First-principles data

Within HSE06 on r2SCAN+rVV10 geometries, Al_Hf–V_O complex at the 180° (100) domain wall in orthorhombic Pca2_1 HfO2 (with the tetragonal pattern kept and the polar layers in register, charge +1, defect at (0, 0, 0) and (0.25, -0.25, 0.25) of the non-polar parent's cell, 3-fold O site, one defect per 51 Å² of wall, wall moving with oxygen staying in its cation tetrahedron) (remark: not checked against measurements; depends on the cell's width) is found to have a ΔE‡ for motion of the undefected domain wall, same area of wall of 0.337 eV.

Al in place of Hf at the 180° domain wall on (010) in polar orthorhombic (Pca21) Hf0.5Zr0.5O2 (with the tetragonal pattern kept and the polar layers in register, cations ordered in planes that alternate along c, at -2% biaxial strain across the polar axis, charge -1, defect at (0, 0, 0) of the non-polar parent's cell, one defect per 53 Å² of wall, wall moving with oxygen staying in its cation tetrahedron) was studied in r2SCAN on r2SCAN+rVV10 geometries (remark: not checked against measurements), where its ΔE‡ for motion of the undefected domain wall, same area of wall equals 0.078 eV.

N-for-O substitution at the (010)-plane 180° ferroelectric domain wall in o-phase (Pca2_1) HfO2 (with the tetragonal pattern kept and the polar layers in register, charge -1, defect at (0.25, 0.75, 0.25) of the non-polar parent's cell, 3-fold O site, one defect per 53 Å² of wall, wall moving with oxygen staying in its cation tetrahedron) was studied in PBEsol on r2SCAN+rVV10 geometries (remark: not checked against measurements), where its ΔE‡ for motion of the undefected domain wall, same area of wall equals 0.234 eV.

Within r2SCAN on r2SCAN+rVV10 geometries, Y-for-Hf substitution at the (100)-plane 180° ferroelectric domain wall in o-phase (Pca2_1) HfO2 (with the tetragonal pattern kept and the polar layers in register, charge -1, defect at (0.5, 0, 0.5) of the non-polar parent's cell, one defect per 51 Å² of wall, wall moving with oxygen staying in its cation tetrahedron) (remark: not checked against measurements; depends on the cell's width) is found to have a ΔE‡ for motion of the undefected domain wall, same area of wall of 0.321 eV.

Within r2SCAN+rVV10, a protonic defect bonded to O at the (100) 180° domain wall of ferroelectric orthorhombic HfO2 (space group Pca2₁) (with the tetragonal pattern reversed and the polar layers in register, charge +1, defect at (0.25, 0.25, 0.25) of the non-polar parent's cell, 4-fold O site, one defect per 51 Å² of wall, wall moving with oxygen crossing the cation plane) (remark: not checked against measurements) is found to have a ΔE‡ for motion of the undefected domain wall, same area of wall of 0.097 eV.

an Sc_Al + O_N complex at the (10-10)-plane 180° domain wall in wurtzite AlN (the zigzag inversion boundary IDB*, charge +1, defect at (0.333, 0.667, 0) and (-0.333, 0.333, 0) of the non-polar parent's cell, one defect per 93 Å² of wall, wall moving held flat) was studied in r2SCAN+rVV10 (remark: not checked against measurements), where its ΔE‡ for motion of the undefected domain wall, same area of wall equals 3.109 eV.

Within HSE06 on r2SCAN+rVV10 geometries, V_Al–O_N at the 180° (21-30) DW in w-AlN (an IDB* with a kink every 2½ cells, whose step moves those kinks, charge -2, defect at (0.333, 0.667, 0) and (0.333, 0.667, -0.5) of the non-polar parent's cell, one defect per 82 Å² of wall) (remark: not checked against measurements) is found to have a ΔE‡ for motion of the undefected domain wall, same area of wall of 1.011 eV.

Within LDA on r2SCAN+rVV10 geometries, Hf substituting for Al at the 180° domain wall on (21-30) in wurtzite AlN (an IDB* with a kink every 2½ cells, whose step moves those kinks, at +2% biaxial strain across the polar axis, charge +1, one defect per 82 Å² of wall) (remark: not checked against measurements) is found to have a ΔE‡ for motion of the undefected domain wall, same area of wall of 0.779 eV.

Within HSE06 on r2SCAN+rVV10 geometries, O substituting for N at the 180° domain wall on (10-10) in wurtzite GaN (the zigzag inversion boundary IDB*, charge +1, one defect per 99 Å² of wall, wall moving held flat) (remark: not checked against measurements) is found to have a ΔE‡ for motion of the undefected domain wall, same area of wall of 3.425 eV.

Gd-for-Hf substitution at the (010)-plane 180° ferroelectric domain wall in o-phase (Pca2_1) HfO2 (with the tetragonal pattern reversed and the polar layers in register, which is locally Pbca, charge -1, defect at (0, 0, 0) of the non-polar parent's cell, one defect per 53 Å² of wall, wall moving with oxygen staying in its cation tetrahedron) was studied in PBEsol on r2SCAN+rVV10 geometries (remark: not checked against measurements), where its ΔE‡ for motion of the undefected domain wall, same area of wall equals 1.937 eV.

F-for-O substitution at the (010)-plane 180° ferroelectric domain wall in o-phase (Pca2_1) HfO2 (with the tetragonal pattern reversed and the polar layers in register, which is locally Pbca, charge +1, defect at (0.25, 0.75, 0.25) of the non-polar parent's cell, 3-fold O site, one defect per 53 Å² of wall, wall moving with oxygen crossing the cation plane) was studied in LDA on r2SCAN+rVV10 geometries (remark: not checked against measurements), where its ΔE‡ for motion of the undefected domain wall, same area of wall equals 0.840 eV.

Within r2SCAN on r2SCAN+rVV10 geometries, an O-site vacancy at the (010)-plane 180° domain wall in Pca2₁ orthorhombic Hf0.5Zr0.5O2 (with the tetragonal pattern kept and the polar layers in register, cations ordered in planes that alternate along c, at +1% biaxial strain across the polar axis, charge +2, defect at (0.25, 0.75, 0.25) of the non-polar parent's cell, 3-fold O site, one defect per 53 Å² of wall, wall moving with oxygen staying in its cation tetrahedron) (remark: not checked against measurements) is found to have a ΔE‡ for motion of the undefected domain wall, same area of wall of 0.203 eV.

Within PBEsol on r2SCAN+rVV10 geometries, Li substituting for Zn at the 180° domain wall on (10-10) in wurtzite ZnO (the zigzag inversion boundary IDB*, charge -1, one defect per 101 Å² of wall, wall moving held flat) (remark: not checked against measurements) is found to have a ΔE‡ for motion of the undefected domain wall, same area of wall of 1.460 eV.

Within r2SCAN on r2SCAN+rVV10 geometries, a vacancy of O at the head-to-tail 90° domain wall on (011) in polar orthorhombic (Pca21) HfO2 (a twin that exchanges b and c, by the operation (a,c,b), charge +2, defect at (0.25, 0.75, 0.75) of the non-polar parent's cell, 3-fold O site, one defect per 74 Å² of wall, wall moving with oxygen staying in its cation tetrahedron) (remark: not checked against measurements) is found to have a ΔE‡ for motion of the undefected domain wall, same area of wall of 0.064 eV.

a proton bound to N at the 180° domain wall on (10-10) in wurtzite AlN (the zigzag inversion boundary IDB*, charge +1, one defect per 185 Å² of wall, wall moving held flat) was studied in HSE06 on r2SCAN+rVV10 geometries (remark: not checked against measurements), where its ΔE‡ for motion of the undefected domain wall, same area of wall equals 5.947 eV.

Within r2SCAN on r2SCAN+rVV10 geometries, Ta in place of Hf at the 180° domain wall on (010) in polar orthorhombic (Pca21) Hf0.5Zr0.5O2 (with the tetragonal pattern reversed and the polar layers in register, which is locally Pbca, cations ordered in planes that alternate along c, charge +1, defect at (0, 0, 0) of the non-polar parent's cell, one defect per 53 Å² of wall, wall moving with oxygen crossing the cation plane) (remark: not checked against measurements) is found to have a ΔE‡ for motion of the undefected domain wall, same area of wall of 0.774 eV.

Ta in place of Ga at the 180° domain wall on (10-10) in wurtzite GaN (the zigzag inversion boundary IDB*, charge +2, one defect per 99 Å² of wall, wall moving held flat) was studied in LDA on r2SCAN+rVV10 geometries (remark: not checked against measurements), where its ΔE‡ for motion of the undefected domain wall, same area of wall equals 3.459 eV.

a vacancy of O at the head-to-tail 90° domain wall on (101) in tetragonal PbTiO3 (charge +2, defect at (0.5, 0, 0.5) of the non-polar parent's cell, one defect per 89 Å² of wall) was studied in r2SCAN+rVV10 (remark: not checked against measurements; a lower bound), where its ΔE‡ for motion of the undefected domain wall, same area of wall equals 0.043 eV.

Al in place of Ti at the head-to-tail 90° domain wall on (101) in tetragonal PbTiO3 (charge -1, defect at (0.5, 0.5, 0.5) of the non-polar parent's cell, one defect per 89 Å² of wall) was studied in r2SCAN on r2SCAN+rVV10 geometries (remark: not checked against measurements; a lower bound), where its ΔE‡ for motion of the undefected domain wall, same area of wall equals 0.047 eV.

Within r2SCAN on r2SCAN+rVV10 geometries, zinc on the lithium sublattice at the 180-degree (11-20) domain wall in R3c-phase LiNbO3 (the Y wall, charge +1, defect at (0.25, 0.25, 0.25) of the non-polar parent's rhombohedral cell, one defect per 82 Å² of wall) (remark: not checked against measurements) is found to have a ΔE‡ for motion of the undefected domain wall, same area of wall of 0.214 eV.

Cd substituting for Al at the 180° domain wall on (10-10) in wurtzite AlN (the zigzag inversion boundary IDB*, charge -1, one defect per 93 Å² of wall, wall moving held flat) was studied in PBEsol on r2SCAN+rVV10 geometries (remark: not checked against measurements), where its ΔE‡ for motion of the undefected domain wall, same area of wall equals 2.868 eV.

Ta-for-Zr substitution at the (010)-plane 180° ferroelectric domain wall in o-phase (Pca2_1) ZrO2 (with the tetragonal pattern reversed and the polar layers in register, which is locally Pbca, charge +1, defect at (0, 0, 0) of the non-polar parent's cell, one defect per 54 Å² of wall, wall moving with oxygen crossing the cation plane) was studied in r2SCAN on r2SCAN+rVV10 geometries (remark: not checked against measurements), where its ΔE‡ for motion of the undefected domain wall, same area of wall equals 0.688 eV.

Si substituting for Ga at the 180° domain wall on (10-10) in wurtzite GaN (the zigzag inversion boundary IDB*, charge +1, one defect per 99 Å² of wall, wall moving held flat) was studied in r2SCAN on r2SCAN+rVV10 geometries (remark: not checked against measurements), where its ΔE‡ for motion of the undefected domain wall, same area of wall equals 3.418 eV.

W-for-Hf substitution at the (010)-plane 180° ferroelectric domain wall in o-phase (Pca2_1) Hf0.5Zr0.5O2 (with the tetragonal pattern kept and the polar layers in register, cations ordered in planes that alternate along c, charge +2, defect at (0, 0, 0) of the non-polar parent's cell, one defect per 53 Å² of wall, wall moving with oxygen staying in its cation tetrahedron) was studied in r2SCAN on r2SCAN+rVV10 geometries (remark: not checked against measurements), where its ΔE‡ for motion of the undefected domain wall, same area of wall equals 0.158 eV.

Within r2SCAN on r2SCAN+rVV10 geometries, Sr_Hf–V_O complex at the 180° (010) domain wall in orthorhombic Pca2_1 HfO2 (with the tetragonal pattern reversed and the polar layers in register, which is locally Pbca, charge 0, defect at (0, 0, 0) and (0.25, -0.25, -0.25) of the non-polar parent's cell, 3-fold O site, one defect per 53 Å² of wall, wall moving with oxygen crossing the cation plane) (remark: not checked against measurements) is found to have a ΔE‡ for motion of the undefected domain wall, same area of wall of 0.856 eV.

Si-for-Hf substitution at the (010)-plane 180° ferroelectric domain wall in o-phase (Pca2_1) HfO2 (with the tetragonal pattern reversed and the polar layers in register, which is locally Pbca, at +1% biaxial strain across the polar axis, charge 0, defect at (0, 0, 0) of the non-polar parent's cell, one defect per 53 Å² of wall, wall moving with oxygen crossing the cation plane) was studied in HSE06 on r2SCAN+rVV10 geometries (remark: not checked against measurements), where its ΔE‡ for motion of the undefected domain wall, same area of wall equals 0.973 eV.

Within r2SCAN+rVV10, La-for-Hf substitution at the (100)-plane 180° ferroelectric domain wall in o-phase (Pca2_1) Hf0.5Zr0.5O2 (with the tetragonal pattern kept and the polar layers in register, cations ordered in planes that alternate along c, charge -1, defect at (0, 0, 0) of the non-polar parent's cell, one defect per 51 Å² of wall, wall moving with oxygen staying in its cation tetrahedron) (remark: not checked against measurements; depends on the cell's width) is found to have a ΔE‡ for motion of the undefected domain wall, same area of wall of 0.281 eV.

Within r2SCAN+rVV10, a protonic defect bonded to O at the (100) 180° domain wall of ferroelectric orthorhombic ZrO2 (space group Pca2₁) (with the tetragonal pattern reversed and the polar layers in register, charge +1, defect at (0.25, 0.75, 0.25) of the non-polar parent's cell, 3-fold O site, one defect per 51 Å² of wall, wall moving with oxygen crossing the cation plane) (remark: not checked against measurements) is found to have a ΔE‡ for motion of the undefected domain wall, same area of wall of 0.077 eV.

Y_Zr–V_O complex at the 180° (100) domain wall in orthorhombic Pca2_1 ZrO2 (with the tetragonal pattern reversed and the polar layers in register, charge +1, defect at (0, 0, 0) and (-0.25, -0.25, 0.25) of the non-polar parent's cell, 3-fold O site, one defect per 51 Å² of wall, wall moving with oxygen crossing the cation plane) was studied in HSE06 on r2SCAN+rVV10 geometries (remark: not checked against measurements), where its ΔE‡ for motion of the undefected domain wall, same area of wall equals 0.079 eV.

Within LDA on r2SCAN+rVV10 geometries, Hf substituting for Ga at the 180° domain wall on (10-10) in wurtzite GaN (the zigzag inversion boundary IDB*, charge +1, one defect per 99 Å² of wall, wall moving held flat) (remark: not checked against measurements) is found to have a ΔE‡ for motion of the undefected domain wall, same area of wall of 3.459 eV.

Within HSE06 on r2SCAN+rVV10 geometries, Ge substituting for Ga at the 180° domain wall on (10-10) in wurtzite GaN (the zigzag inversion boundary IDB*, charge +1, one defect per 99 Å² of wall, wall moving held flat) (remark: not checked against measurements) is found to have a ΔE‡ for motion of the undefected domain wall, same area of wall of 3.425 eV.

Within r2SCAN on r2SCAN+rVV10 geometries, fluorine on the oxygen sublattice at the 180-degree (11-20) domain wall in R3c-phase LiNbO3 (the Y wall, charge +1, defect at (0.25, 0.625, 0.875) of the non-polar parent's rhombohedral cell, one defect per 82 Å² of wall) (remark: not checked against measurements) is found to have a ΔE‡ for motion of the undefected domain wall, same area of wall of 0.214 eV.